DFT results

SG4 predicts that TiV2MoN2 in Imm2 has a computed band gap Eg of 0.00 eV.
PBEsol+SOC predicts that Heusler FeCo2Ge has a computed band gap Eg of 0.00 eV.
DFT-PBEsol gives NbTaCo3Ag in R3m a computed band gap Eg of 0.00 eV.
DFT-HSE06 gives InAl2NP2 in P3m1 a computed band gap Eg of 0.82 eV.
optB88-vdW gives Zr2CuAsP in P3m1 (4 + 4 superlattice) a computed band gap Eg of 0.00 eV.
DFT-PBEsol predicts that ScAg4Sn in F-43m has a computed band gap Eg of 0.00 eV.
DFT-HSE06 gives Sc2NiPd in P4/mmm (1 + 1 superlattice) a computed band gap Eg of 0.00 eV.
DFT-HSE06 gives Cs2Tl2NiPdSe4 in Pmn21 (2 + 2 superlattice) a computed band gap Eg of 1.06 eV.